DFT results

Hf5Ru4Zn (P4/mmm, tetragonal) / r2SCAN / DOS within ~0.2 eV of EF: 0.169 states/eV per atom
Y2Ni2Sn (0 1 0) (Immm, orthorhombic), film 11.1 angstroms in thickness / v2-sregTM / DOS within ~0.2 eV of EF: 0.727 states/eV per atom
Ba8Sr6Ir (0001) (R-3, rhombohedral), film 14.1 angstroms in thickness / mBEEF / DOS within ~0.2 eV of EF: 1.242 states/eV per atom
Y2AgSe (Cmcm, orthorhombic) / HISS / DOS within ~0.2 eV of EF: 0.427 states/eV per atom
Rh5Zn4Si (1 1 0) (P4/mmm, tetragonal), film 8.3 angstroms in thickness / PBEsol / DOS within ~0.2 eV of EF: 0.627 states/eV per atom
Ca5Mg (P4/mmm, tetragonal) / rMS-RPBEl / DOS within ~0.2 eV of EF: 1.016 states/eV per atom
Ca2Mg3Ag (10-10) (P63/mmc, hexagonal), film 5.3 angstroms in thickness / r2SCAN+D4 (remark: doubtful) / DOS within ~0.2 eV of EF: 0.630 states/eV per atom
Cu3Sn (P63/mmc, hexagonal) / PBEsol / DOS within ~0.2 eV of EF: 0.258 states/eV per atom
La4Cu2O (1 0 0) (I4/mmm, tetragonal), film 9.8 angstroms in thickness / BLYP / DOS within ~0.2 eV of EF: 1.045 states/eV per atom
Sc4IrNi2 (0001) (R-3m, rhombohedral), film 21.5 angstroms in thickness / PBEsol / DOS within ~0.2 eV of EF: 0.529 states/eV per atom
MgSc3Ru2 (P4/mmm), (110) surface, 6.8 Å film / r2SCAN / DOS within ~0.2 eV of EF: 0.910 states/eV per atom
Sr2Pd2Ga (Fdd2), (100) surface, 5.1 Å film / r2SCAN / DOS within ~0.2 eV of EF: 0.592 states/eV per atom
Fe5Rh, (100) thin film, thickness: approx. 13 Å / PBEsol / DOS within ~0.2 eV of EF: 1.017 states/eV per atom / near-EF spin polarization: -17.10 % / max. atomic spin moment ms: 2.960 μ_B
Mg2Ru2Sn (P4/mbm), (100) surface, 6.6 Å film / r2SCAN / DOS within ~0.2 eV of EF: 0.824 states/eV per atom
Sc4Cu2ZnAl (R-3m, rhombohedral) / r2SCAN / DOS within ~0.2 eV of EF: 0.700 states/eV per atom
Y5Au4Al (P4/mmm), (110) surface, 5.0 Å film / HSE06 (remark: doubtful) / DOS within ~0.2 eV of EF: 0.843 states/eV per atom